Calculated properties

## gas-phase dissociative electron attachment e⁻ + Te(NH2)(NEt2) → Te(NEt2) + NH2⁻
PBE0-D3(BJ)//ωB97X-D3(BJ) results
remark: not checked against measurements
thermochemical threshold energy at 0 K: 1.57 eV